Calculated properties

1. wurtzite AlN (P63mc), C on N's site next to Ca on Al's site, charge -1, spin 1/2, about C3v symmetry, nucleus: N with 3 Al at 1.82 to 1.84 Å and 1 Ca at 2.19 Å, 3.59 Å from the atom with the most spin, mean of 3 alike: r2SCAN on HSE06 geometries ¹⁴N nuclear quadrupole coupling constant -1.17 MHz, ∫(ρ↑ − ρ↓) dV over the atom's Voronoi cell 0.004 electrons
2. polar orthorhombic HfO2 (Pca2_1), Si_Hf–La_Hf complex, charge 0, spin 1/2, about C1 symmetry, nucleus: Si with 4 O at 1.66 to 1.70 Å, part of the defect, 3.01 Å from the atom with the most spin: DD-PBE0 on HSE06 geometries (remark: a lower, rearranged state exists; the electron may be partly the host's own) ∫(ρ↑ − ρ↓) dV over the atom's Voronoi cell -0.002 electrons
3. anatase TiO2 (I4_1/amd), V_Ti defect, spin-polarized, total moment 1 μB at charge state -3 and 0 μB at charge state -4: HSE (remark: one charge is never the lowest (negative U)) (3−/4−) thermodynamic transition level above the valence band edge 1.14 eV, (3−/4−) thermodynamic transition level below the conduction band edge 2.53 eV
4. initially bare GaAs(110), after adsorbing 6.7 HBr per nm², reaction HBr(g) → HBr(surface, split or whole), 1.35 nm² cell: rev-vdW-DF2//r2SCAN+rVV10 (remark: r2SCAN+rVV10 missed its lab check on metals; a rebuilt layer, which a real surface needn't reach) mean energy change of the reaction on going from zero to this coverage -1.02 eV, incremental reaction energy, averaged from 4.4 per nm² up to this coverage -0.29 eV
5. interstitial O at the Σ5 (310)[001] symmetric tilt grain boundary in bcc Mo, GB coverage: 1 O/(0.31 nm²), loading: tension along the GB normal, T: 0 K, lateral lattice: fixed, bicrystal: 52 sites, min. width: 5.2 Å, GB spacing: 13 Å: RPBE (remark: not checked against measurements; the boundary with O rearranged before its highest stress) gain in theoretical tensile strength over the clean boundary (negative if weakened) -14.6 %
6. gaseous ZrClBr, name: bromochlorozirconium: binary-encounter-Bethe (BEB) theory on G0W0 levels//ωB97X-D3(BJ) (remark: not checked against measurements) total ionisation cross section σ_ion for 8 eV electrons 0.0616 Å², total ionisation cross section σ_ion for 10 eV electrons 0.593 Å², total ionisation cross section σ_ion for 12 eV electrons 1.40 Å², total ionisation cross section σ_ion for 15 eV electrons 3.89 Å², total ionisation cross section σ_ion for 20 eV electrons 7.21 Å², total ionisation cross section σ_ion for 30 eV electrons 10.9 Å²
7. ZrHfO4 (Pc), W_Hf–La_Zr complex, polar orthorhombic phase, Hf and Zr in alternate (001) planes, charge -2, spin 3/2, about C1 symmetry, nucleus: W with 6 O at 2.05 to 2.21 Å, part of the defect and with the most spin: DD-PBE0 on HSE06 geometries (remark: transition-metal guests' couplings missed their lab check; the orbital term is left out, and may be large; the isotropic part lacks core polarization) b(¹⁸³W) (hyperfine tensor with A∥ = a + 2b) -3.05 MHz
8. a-SiO2 surface with 4.1 Si-CH3 moieties per nm², one impact of a neutral 25 eV Ar atom, normal incidence, trajectory passing 0.98 Å from a H atom 1.2 Å above the top and 1.54 Å from a H atom 1.4 Å above the top, slab at 0 K, depth measured down from the host's highest atom, negative above it: r2SCAN molecular dynamics (remark: the total energy wasn't well conserved; one trajectory, not a mean; a learned potential made the glass) kinetic energy of the target slab 1.2 fs into the simulation 0.00 eV, kinetic energy of the target slab 7.1 fs into the simulation 0.00 eV, kinetic energy of the target slab 13.1 fs into the simulation 0.13 eV, kinetic energy of the target slab 19.4 fs into the simulation 1.17 eV, kinetic energy of the target slab 26.3 fs into the simulation 2.70 eV, kinetic energy of the target slab 34.9 fs into the simulation 7.02 eV
9. cubic Sc2O3, V_Sc–N_O complex, charge +4, C1 symmetry, local vibrational mode: the 3rd highest of 5 found about its light atoms, mostly of atoms other than the defect's N: r²SCAN (remark: its lab check passed, but had no case like this) ν_harm(¹⁵N) − ν_harm(¹⁴N) for isotopic substitution of the defect N -1.9 cm⁻¹
10. non-crystalline In-Zn oxide of metal composition In:Zn = 1:2, O atom (neighbours Zn at 1.89 Å (which has 4 O), Zn at 1.93 Å (3 O), Zn at 2.00 Å (4 O), Zn at 2.24 Å (4 O); 2.97 Å from the defect) at an O vacancy holding one H (charge +1; as H on metal; the missing O was bonded to 4 Zn; nearest metals Zn at 1.9 Å, Zn at 1.9 Å, Zn at 2.4 Å, Zn at 3.1 Å and Zn at 3.2 Å): LAK on r2SCAN geometries (remark: such values missed their lab check; a learned potential made the glass; the sign means little, as η is near 1) ¹⁷O quadrupole coupling C_Q (eQV_zz/h) -3.43 MHz, EFG asymmetry parameter η 0.99
11. the aqueous cleavage of the Si-Si bond of SiH(SiH3)2-SiH3 (a cluster model of silicon) by OH⁻, 1 further explicit water, etchant at 1 mol/L, associative path: PBE0-D3(BJ)/SMD//B3LYP-D4 (remark: this method missed its lab check; the change with temperature is unreliable; with so few waters the barrier may be far off) log10 of the Eyring rate constant per bond (s⁻¹) at 80 °C and 1 M etchant 5.9
12. regular Al-Sn bond near the interface of amorphous Al2O3 on SnO(001), 0.7 Å into the SnO from interface 1, total charge 0, reaction: Al-Sn + HCl → Al-Cl + H-Sn: RPBE (remark: one path at one site in one model; not checked against measurements) barrier for the forward reaction 1.01 eV, activation energy of the reverse reaction 0.31 eV, reaction energy, ΔE 0.70 eV
13. Bi_4 cluster on the clean MgO(100) surface, lowest total energy among the structures sampled, no cluster-surface reaction: HSE06+D3(BJ)//r2SCAN+rVV10 (remark: the same calculation in r2SCAN+rVV10 missed its lab check) E_b/n relative to isolated adatoms (positive = attractive) 1.73 eV, E_bind per atom, free-atom reference (positive = stable) 2.42 eV, dissociation energy into adsorbed 2-atom and 2-atom clusters 2.82 eV
14. Al3Nb (I4/mmm), Os_Al defect, lowest-energy inequivalent site: r²SCAN (remark: not checked against measurements) solution energy of Os relative to bulk Os and bulk Al 1.71 eV
15. non-polar orthorhombic (Pbcn) HfO2 with S on 1.56% of the anion sites, stress-free, Hf32O63S cell: r2SCAN+rVV10 Q_Bader(Hf), mean 2.73 e, Q_Bader(O), mean -1.37 e, Q_Bader(S), mean -1.20 e
16. wurtzite ZnO (P6_3mc), Ir_Zn defect, spin-polarized, total moment 1 μB at charge state +2 and 2 μB at charge state +1: HISS (remark: such values missed their lab check) vertical emission energy for radiative capture of an electron by the defect in charge state +2 0.44 eV, E_abs for electron photoemission to the conduction band from q = +1 (vertical) 2.79 eV, vertical emission energy for radiative capture of a hole by the defect in charge state +1 0.67 eV, vertical optical ionization energy, hole to the valence band, initial charge state +2 3.02 eV
17. non-crystalline In–Ga–Zn oxide with [In]:[Ga]:[Zn] = 3:2:1, O atom (bonded to 4 In; 3.27 Å from the defect) at an O vacancy (charge +2; the missing O was bonded to 1 In, 1 Ga and 1 Zn; nearest metals In at 2.2 Å, Ga at 2.5 Å, Zn at 2.7 Å, Zn at 2.7 Å and In at 3.5 Å): r²SCAN (remark: such values missed their lab check; a learned potential made the glass) ¹⁷O quadrupole coupling C_Q (eQV_zz/h) 1.71 MHz, EFG asymmetry parameter η 0.72
18. monoclinic (P21/c) Hf0.25Zr0.75O2 with Ca on 6.25% of the cation sites and compensating vacancies on 3.12% of the O sites, stress-free, one quasi-random Zr23Hf7Ca2O62 cell: r2SCAN+rVV10 calculated density 6.526 g/cm³, effective polar vibrational mode frequency 343 cm⁻¹
19. (hexafluoroacetylacetonato)(1,5-cyclooctadiene) Cu H-loss step Cu(hfac)(cod)* → Cu(cyclo[CH2CH2CHCHCH2CHCHCH])(hfac)* + H* on Al-terminated θ-CuAl2(001) precovered with 3.8 C2H5 per nm², 1.83 nm² cell, cod: 1,5-cyclooctadiene, hfac: hexafluoroacetylacetonate: RPBE//rev-vdW-DF2 (remark: the surface itself rearranges; the layer rearranges into a higher form than its reference, and a lower one may exist; it binds differently on the clean surface) transition-state energy relative to that on the clean surface, both referenced to the gas phase 2.43 eV
20. Sn diffusion along the coincidence interface of Cu(111) with Si-terminated 3C-SiC(111), surface cell ratio 13:9, misorientation 13.9°, ε1 = -1.4% and ε2 = -1.4% in SiC: GGA-PBEsol (remark: the same calculation in r2SCAN missed its lab check; an idealized interface) segregation energy from the Cu lattice interior, most stable bulk site as reference (negative = stable segregation) -0.19 eV
21. the reaction Co(CO)3(NO)* → Co(CO)3* + NO* on Co/Si-terminated CoSi(100) precovered with 12.8 H per nm², 1.17 nm² cell: harmonic transition-state theory on RPBE//rev-vdW-DF2 (remark: the layer rearranges into a higher form than its reference, and a lower one may exist; only an estimate, as no saddle converged; may be too fast, as any rise to the separated fragments isn't counted; further bonds break past the saddle) log10 of the reactive uptake coefficient at 300 °C, excluding site blocking by the layer -24.1
22. reaction Hf(HN(CH3)2)(N(CH3)2)CpN* → Hf(N(CH3)2)CpN* + HN(CH3)2* on Hf/N-terminated HfN(100): harmonic transition-state theory on optB88-vdW//rev-vdW-DF2 (remark: the same calculation in rev-vdW-DF2 missed its lab check on barriers; the barrier may be far too high, as the path may not begin at the reactant's lowest pose; no saddle, as the path falls straight to the products) log10 k_f(200 °C) in s⁻¹ 3.4, log10 k_f(300 °C) in s⁻¹ 5.2, log10 k_f(400 °C) in s⁻¹ 6.4, log10 of the site-normalized backward rate constant in s⁻¹ at unit coverages, 300 °C 1.8
23. Hf0.5Zr0.5O2 (polar orthorhombic Pca2₁) doped with Mg on 6.25% of the cation sublattice and charge-balanced by vacancies on 3.12% of O sites, (111)-oriented film at +2% epitaxial strain, biaxial, one Hf15Zr15Mg2O62 special quasirandom structure, uniform switching in which polar layers become spacers and vice versa: r²SCAN (remark: not checked against measurements) energy barrier to polarisation reversal, ΔE_b 38.4 meV per formula unit, E_reversed − E_initial (dopants fixed in place) 27.9 meV per formula unit, spontaneous polarization P_s (half the switched charge along c) 39.0 μC cm⁻²
24. RhCl adsorbed on Rh(100): r2SCAN+rVV10//rev-vdW-DF2 (remark: the same calculation in rev-vdW-DF2 missed its lab check) energy of formation from Rh(s), HCl(g) and H2(g) -0.58 eV